Computed values

1. ZrC in Fm-3m, Mn migration by the vacancy mechanism, on C's site, paired with a vacancy of C: r2SCAN meta-GGA local magnetic moment on Mn in the most stable configuration 2.99 μB, ΔV_rel (ground state) 13.3 Å3, shortest Mn-Zr distance in the lowest-energy state 2.27 angstrom, shortest Mn-C distance in the lowest-energy state 2.39 angstrom
2. Cu in Fm-3m, Mn-Cl pair (Mn on Cu's site and Cl on Cu's site), 108-site supercell, 4.99 Å apart, on lattice sites 5.05 Å apart, sharing 1 host neighbour: r2SCAN meta-GGA local magnetic moment on Mn 3.92 μB, local magnetic moment on Cl 0.00 μB